Calculated properties

ordered Ba₀.₅Ca₀.₅Sn (#59), face: (0 0 1), rich: Sn by r2SCAN meta-GGA → surface formation energy of the most stable termination of the (001) facet at the upper limit of the tin chemical potential 0.28 J m-2, work function Φ of the lowest-energy (001) surface termination at the Sn-rich limit 1.60 eV